According to HSE03, a sheet of PbZnSe2 in R3m (2 layers) (remark: doubtful) has an electron affinity of 4.6 eV.
According to LAK, the (001) surface of alpha-cristobalite SiO2 in P41212 (8.9 Å film) has an electron affinity of 4.5 eV. Measurements on SiO2 (amorphous) find an electron affinity of 0.9 eV (300 K, approximate).
At the LDA level, a 2D sheet of rhombohedral SbBr3 in R-3 (1 layer thick) shows an electron affinity of 4.2 eV.
According to HSE06@PBE, the (010) surface of Zn4S2SeTe in Cm (8.1 Å film) has an electron affinity of 3.4 eV.
At the r2SCAN level, a (110) slab of sellaite (MgF2) (13.1 Å slab) shows an electron affinity of 2.5 eV.
According to AM05, the rhombohedral KYS2 (11-20) surface in R-3m (6.1 Å slab) has an electron affinity of 2.2 eV.
According to PBE, a neutral missing Te atom (site 2 of 6) in a sheet of ScBiSb2Te6 (20-site supercell) (remark: doubtful) has an electron affinity of 4.6 eV.
According to HSE06@PBE, Cd incorporated on the Mg sublattice in a sheet of MgH2O2 (1 out of 7) has an electron affinity of 1.1 eV.
According to PBE, the tetragonal Na4OBr2 (001) surface in I4/mmm (14.5 Å slab) has an electron affinity of 1.8 eV.
According to vdW-DF-C09, the (001) surface of ZrTiO4 in P21 (10.3 Å film) has an electron affinity of 1.5 eV.
According to HSE06@PBE, the monoclinic ZrS2 (001) surface in P2_1/c (9.3 Å slab) has an electron affinity of 3.8 eV.
According to r2SCAN, the zincblende BSb (110) surface (7.4 Å slab) has an electron affinity of 4.5 eV.
At the LDA level, a 2D sheet of orthorhombic GeAsSe in Pnna (2L) shows an electron affinity of 4.3 eV.
According to rev-vdW-DF2, a 2D sheet of monoclinic W2Te3S in Cm (2L) (remark: doubtful) has an electron affinity of 3.9 eV.
At the PBE level, the corundum-type In2O3 (0001) surface (4.9 Å slab) shows an electron affinity of 4.5 eV. When In2O3 (Ia-3) is measured, the electron affinity is 4.5 eV.
According to optB88-vdW, a 2D sheet of rhombohedral Sb2S3 in R-3m (2L) has an electron affinity of 5.6 eV.